crystal & symmetry & functional & E$_{f}$ [eV per atom] \\
\hline
Nb$_{8}$K$_{7}$O$_{24}$ & Pm-3m, cubic & r²SCAN & -2.7 \\
Zn$_{2}$Ge$_{2}$AsP$_{3}$ & C2, monoclinic & r²SCAN & -0.3 \\
MoWO$_{6}$ & P-1, triclinic & r2SCAN+rVV10 & -2.2 \\
MgMoN2 & P63/mmc & r²SCAN & -1.0 \\
Ni$_{9}$CaO$_{10}$ & P4/mmm, tetragonal & r2SCAN+U+rVV10 & -1.4 \\
La2O2Te & I4/mmm & HSEsol & -3.2 \\
HfTi2AlN & Cmcm & r²SCAN & -1.1 \\
BaMg3Al2Ge2O10F2 & C2 & HSE & -2.8 \\